DFT results

Formula; Symmetry; Functional; Hole effective mass (harmonic mean over directions) [m_0]
RbBiS2 (rubidium bismuth sulfide); No. 166; LDA; 0.744